Task: estimate the LAK on r²SCAN geometries result for an O atom (bonded to 1 In and 2 Ga at 1.84 to 2.22 Å) in a-InGaZnO₄ (defect-free, quenched sample 7) (remark: such values missed their lab check; a learned potential made the glass).
Answer: quadrupole coupling C_Q of ¹⁷O 4.69 MHz